With PET-OMAD-S (machine-learned potential), we obtain for Mo2S7SeSn2 (space group Pm) (remark: doubtful: it includes the strain energy of another functional's geometry) a mixing enthalpy with respect to Pmmn MoSnS4 and Pmmn MoSnSe4 of 0.615 meV/atom.